r²SCAN predicts that A15 CoV3 (remark: without LO-TO splitting) has a highest zone-center phonon of 378 cm-1.
r²SCAN gives Ga2GeSe [#122] a mean phonon frequency (Ga) of 159 cm-1, a mean phonon frequency (Ge) of 188 cm-1 and a mean phonon frequency (Se) of 147 cm-1.
r²SCAN gives BaGaGeH [#156] a mean longitudinal polar phonon of 37 meV.
r²SCAN predicts that Ga2S2Se [#44] has a rms displacement along one axis at 298 K (Ga) of 0.102 Å, a rms displacement along one axis at 298 K (Se) of 0.114 Å and a rms displacement along one axis at 298 K (S) of 0.100 Å.
HSE06 with spin–orbit coupling gives p-type conduction in KO2Tl [#166] a highest power factor over relaxation time (300 K) of 47 ×10¹⁰ W/(m K² s), a highest power factor over relaxation time (600 K) of 68 ×10¹⁰ W/(m K² s) and a highest power factor over relaxation time (900 K) of 71 ×10¹⁰ W/(m K² s).
r²SCAN with spin–orbit coupling gives holes in Ba2SrSnS4 [Imma] a Seebeck coefficient at 600 K (doping 1e+18 per cm³) of 722 μV/K, a Seebeck coefficient at 600 K (doping 1e+19 per cm³) of 524 μV/K, a Seebeck coefficient at 600 K (doping 1e+20 per cm³) of 328 μV/K and a Seebeck coefficient at 600 K (doping 1e+21 per cm³) of 142 μV/K.
r²SCAN+U+rVV10 gives CoMnO4 [#26] (calculated at 300 K) a frequency below which heat is carried (50%) of 152 cm-1 and a frequency below which heat is carried (90%) of 295 cm-1.
HSE06 with spin–orbit coupling predicts that conduction electrons in Ba2O8P2Pd [#12] has a Seebeck coefficient at 300 K (doping 1e+18 per cm³) of -720 μV/K, a Seebeck coefficient at 300 K (doping 1e+19 per cm³) of -522 μV/K, a Seebeck coefficient at 300 K (doping 1e+20 per cm³) of -322 μV/K and a Seebeck coefficient at 300 K (doping 1e+21 per cm³) of -111 μV/K.